Crystal	Symmetry	Case	Functional	Remark	Energy of substitution [eV]
orthorhombic MgSiN2	Pna21	O substituting for N (site 1 of 2), 1 in 16	PBE	doubtful: it includes the strain energy of another functional's geometry	0.53
ThGa2	I41/amd	In substituting for Ga, under +1.6% of biaxial strain in the (001) plane, 1 in 20	r2SCAN	-	0.79
TlAlPAs	R3m	substitutional tin on the thallium site (next to 1 As and 3 P), 1-in-8 replacement	r2SCAN	doubtful: it includes the strain energy of another functional's geometry	0.09
YScInN3	Imm2	substitutional germanium on the indium site, 1-in-5 replacement	PET-OMat-S (machine-learned potential)	-	0.68